Simulation summary

With DFT (r2SCAN), we obtain for hexagonal Mn2FeB6 [P63/mmc] a shear modulus of 233 GPa and a Young's modulus E of 544 GPa.
Calculations on the monoclinic Rb3UTe4(010) surface [P2/c] with r2SCAN+rVV10 yield a surface energy of 0.25 J/m².
Calculations on the monoclinic Hg3Cd4Te6I2(310) surface [Cm] with r2SCAN+rVV10 yield a surface energy of 0.27 J/m².
Calculations on monoclinic SrCoPd [P21/m] with DFT (r2SCAN) yield a mass per unit volume of 6.48 g/cm³, a formation energy with respect to competing phases of 46 meV/atom and a density of states at the Fermi energy of 0.49 per eV per atom.